With HSE06, we obtain for the (110) surface of HgZnS2 [Pmn2_1, orthorhombic] (10.6-Å-thick slab) an electron affinity of 4.70 eV.
Calculations on the (010) surface of Sr2AgZn [Amm2, orthorhombic] (6.8-Å-thick slab) with PBEsol yield a work function of 3.06 eV.
With PBEsol, we obtain for the (110) surface of Sc2NiAl [P4/mmm, tetragonal] (9.1-Å-thick slab) a density of states within about 0.2 eV of the Fermi level of 0.824 states/eV per atom.
Calculations on the (10-10) surface of UIrAl [P-62m] (11.8 Å film) with PBEsol yield a mean distance to the nearest neighbour of 2.650 Å, a distance between the film's outermost nuclei of 10.52 Å and a shortest distance between two atoms of 2.531 Å.
Calculations on the (10-10) surface of MgIr2Sn2 [P-3m1, trigonal] (11.6-Å-thick slab) with HSE06 yield a work function of 4.61 eV.
With PBEsol, we obtain for Sc5SiSeS4 [C2/m] a density of states within about 0.4 eV of the Fermi level of 0.210 states/eV per atom and an energy of mixing from Sc5SiSe5 and Sc5SiS5 in the C2/m structure of -0.423 meV/atom.
With HISS, we obtain for a neutral lanthanum vacancy defect (site 1 of 2) in SrLa2HfO6 [R3, rhombohedral] (calculated in a cell of 40 atoms) (remark: doubtful) a calculated widest gap near the Fermi level of 3.159 eV.
Calculations on Ca2V3O8 [C2/m, monoclinic] with PBEsol yield a density of states within about 0.4 eV of the Fermi level of 0.395 states/eV per atom, a spin polarisation near the Fermi level of 48.02 % and a largest spin moment on one atom of 0.674 μB.